Computed values

compound  space group  functional  remark  mixing energy relative to SiO2 and WO2 in the P42/mnm structure [meV atom⁻¹]
WSiO4  I4_1md, #109  r²SCAN  doubtful: the cell and its end members may not have kept one structure  180.1